First-principles data

CuIn7Si4F24 (P-43m) by PBE0 → calculated energy gap 4.81 eV